Simulation summary

formula & symmetry & system & theory & remark & result \\
\hline
NH3 on dehydrated amorphous SiO2 with strained, exposed Si and 1.4 free OH/nm² & - & associative (non-dissociative) adsorption at 0.69 nm⁻² & RPBE-D3//r2SCAN+rVV10 & the same calculation in r2SCAN+rVV10 missed its lab check; one small patch, and a learned potential made the glass; the surface is metastable, as it has a lower form & Ead (negative values indicate attraction to the surface) -1.37 eV \\
ZnInGaO4 & R3m & In-site W, ordered approximant, 1e20 defects/cc, each with charge +3, excl. free-carrier scattering, directional avg. & PBEsol (partly with r2SCAN force constants) + T-matrix and Boltzmann transport & the same calculation in r2SCAN missed its lab check on dopants that give free carriers; the defect's scattering is probably a little low; the change in the bonds probably reaches beyond the atoms calculated; the real, disordered material conducts heat much less well; probably a little high, from the phonon mesh & decrease in the lattice contribution to the thermal conductivity at 300 K 36 %; defect contribution to the thermal resistivity at 300 K 24 m K/kW \\
NH3* → NH2* + H* on EtCp-precovered Ru(0001) (1.9 EtCp/nm²) & - & cell cross-section 1.59 nm^2 & rev-vdW-DF2 & this method missed its lab check on clean surfaces' barriers; the clean surface's cell may differ in width & ΔETS relative to the clean surface (gas-phase reference for both) 0.28 eV \\
*AlHF2 → *AlF2 + *H over W(110) & - & - & RPBE//rev-vdW-DF2 & - & forward barrier Ea,fwd, referenced to the adsorbed reactant 0.03 eV; transition-state energy relative to the gas-phase reactant -1.92 eV \\